According to DFT (PBEsol), orthorhombic WRh3Al4 [Pmmm] has an electronic density of states near the Fermi level (within about 0.2 eV) of 0.354 states/eV per atom, a shear modulus (VRH average) of 106.0 GPa, a Young's modulus E in the Hill approximation of 271.7 GPa, a Poisson's ratio (Voigt–Reuss–Hill average) of 0.281, a longitudinal sound speed in the polycrystalline material of 6.170 km s⁻¹ and a vt (polycrystal) of 3.402 km s⁻¹. At the hybrid DFT (HSE06) level, monoclinic cobalt monosilicide (CoSi) [P21/c] shows an electronic density of states near the Fermi level (within about 0.2 eV) of 0.067 states/eV per atom. According to LAK, tetragonal SrZn2AlSi [I4mm] has an electronic density of states near the Fermi level (within about 0.2 eV) of 0.223 states/eV per atom. According to DFT-LDA, tetragonal Ti4N5 [I4/m] has an electronic density of states near the Fermi level (within about 0.2 eV) of 0.209 states/eV per atom.